formula & method & remark & ΔE$_{form}$ (ref. Hf(s), HF(g), NH$_{3}$(g), H$_{2}$(g)) [eV] \\
\hline
Hf(NH2)(HF)F3 adsorbed on Hf/N-terminated HfN(100) & optB88-vdW//rev-vdW-DF2 & the same calculation in rev-vdW-DF2 missed its lab check; some starts fell apart, so it may be short-lived & -9.99 \\